Calculated properties

Li2MnZrSe4 in P2/m, neutral Mn vacancy, 32-atom cell, from the pure elements
functional: DFT (PBEsol)
remark: not the ground state
E<sub>form</sub>: 0.61 eV

CaPtPdIn in F-43m
functional: r²SCAN+SOC
formation energy per atom: -0.71 eV per atom

Ag6ZnGa5 in C2/m, (010) surface, 13.1 Å film
functional: DFT (r2SCAN)
calculated bandgap: 0.00 eV

ordered NbAs<sub>0.5</sub>P<sub>0.5</sub> in Pc, neutral Nb vacancy (next to 4 As and 2 P), 32-atom cell, chemical potentials of the pure elements
functional: hybrid DFT (HSE06)
remark: doubtful: it includes the strain energy of another functional's geometry
E<sub>form</sub>: 4.49 eV

TaNb2MoS8 in Pmm2, neutral Nb interstitial, 24-atom cell
functional: r²SCAN+D3(BJ)
average DOS within approximately ±0.4 eV of the Fermi level: 0.213 states/eV per atom

ordered In<sub>0.8</sub>Al<sub>0.2</sub>P<sub>0.8</sub>Sb<sub>0.2</sub> in Cm
functional: MACE-MPA-0 (machine-learned potential)
Hill shear modulus: 24.75 GPa
E<sub>VRH</sub>: 65.78 GPa
elastic tensor component C<sub>11</sub>: 103.6 GPa
elastic tensor component C<sub>12</sub>: 49.00 GPa
elastic tensor component C<sub>13</sub>: 39.95 GPa
elastic tensor component C<sub>33</sub>: 111.0 GPa

Bi2O2Te in I4/mmm, In substituting for Bi, 25% In
functional: TM
calculated gap between the highest occupied and lowest unoccupied levels: 0.000 eV

GaNiFe<sub>2</sub> in F-43m, neutral Fe vacancy (next to 4 Fe and 4 Ni), periodic cell with 32 atoms
functional: DFT (PBEsol)
average DOS within approximately ±0.4 eV of the Fermi level: 0.751 states/eV per atom
spin polarisation in the vicinity of the Fermi level: -27.18 %
net spin magnetic moment per cell: 34.74 μ_B
maximum spin magnetic moment on a single atom: 2.604 μ_B

AuLaS<sub>2</sub> in Pbcm
functional: r²SCAN0
calculated widest gap in the density of states around E<sub>F</sub>: 2.937 eV
calculated gap between the highest occupied and lowest unoccupied levels: 2.937 eV

ZrScF<sub>6</sub> in Fm-3m, Hf-for-Zr substitution, 1/4 substitution
functional: DFT (PBEsol)
energy of substitution: -0.06 eV

SnZr<sub>6</sub>Mg in P-6m2, neutral Sn interstitial, periodic cell with 24 atoms
functional: rMS-RPBEl
average DOS within approximately ±0.4 eV of the Fermi level: 1.012 states/eV per atom

ordered In<sub>0.125</sub>Al<sub>0.875</sub>P<sub>0.75</sub>As<sub>0.25</sub> in Cm, S-for-As substitution (site 1 of 2), 1/4 substitution
functional: r²SCANh
calculated widest gap in the density of states around E<sub>F</sub>: 1.740 eV
calculated gap between the highest occupied and lowest unoccupied levels: 0.000 eV

HgCd<sub>2</sub>Mg<sub>3</sub>Te<sub>6</sub> in Cm, neutral Te vacancy (site 3 of 6), periodic cell with 36 atoms
functional: M06-2X
calculated widest gap in the density of states around E<sub>F</sub>: 3.912 eV
calculated gap between the highest occupied and lowest unoccupied levels: 3.912 eV

PdNiIn2 in Fm-3m, (110) surface, 4.5 Å film
functional: DFT (r2SCAN)
E<sub>vac</sub> − E<sub>F</sub>: 4.49 eV

SrLaNiO4 in I4mm
functional: PBEsol+DMFT
largest lasting magnetic moment of any d shell in the paramagnetic regime: 0.601 μ_B
largest instantaneous d-electron local moment: 1.366 μ_B

Sc<sub>2</sub>YN<sub>3</sub> in P2<sub>1</sub>/m
functional: HISS
remark: doubtful
effective mass of electrons: 0.27 m₀

orthorhombic InAgS<sub>2</sub>, (100) face, 10.5-Å-thick slab
functional: r²SCAN+D4
surface energy: 0.54 J/m^2

BiInTe<sub>2</sub> in R-3m, (11-20) face, 9.0-Å-thick slab
functional: LAK
remark: doubtful: it includes the strain energy of another functional's geometry
surface energy: 0.17 J/m^2

Mg2Au9Zn in P4/mmm, neutral Au vacancy (site 1 of 4), 24-atom cell
functional: r²SCAN+SOC
average DOS within approximately ±0.4 eV of the Fermi level: 0.275 states/eV per atom

orthorhombic perovskite ZrSrO<sub>3</sub> in Pnma, Se-for-O substitution (site 2 of 2), 1/24 substitution
functional: hybrid DFT (HSE06)
cell length a: 5.935 Å
lattice parameter b: 8.177 Å
cell parameter along the c axis: 5.895 Å
mean dopant–neighbour distance over the 2 closest atoms: 2.501 Å
change in cell volume per atom: 3.682 %

BiSbSi<sub>2</sub>O<sub>7</sub> in C2
functional: DFT (PBEsol)
average volume per atom: 13.5 A^3/atom

ZnHg<sub>3</sub>Cd<sub>2</sub>Se<sub>6</sub> in P3m1, neutral Se antisite on the Hg site (site 3 of 3), periodic cell with 36 atoms
functional: AM05
calculated gap between the highest occupied and lowest unoccupied levels: 0.113 eV

CuPd<sub>7</sub>P<sub>2</sub> in I4/mmm
functional: DFT (r2SCAN)
cell length a: 3.919 Å
cell parameter along the c axis: 19.24 Å
mass per unit volume: 9.782 g/cm³
average nearest-neighbor distance: 2.466 Å
smallest interatomic separation: 2.356 Å

SrAgSbSe3 in P21/m
functional: DFT (r2SCAN)
average volume per atom: 26.8 A^3/atom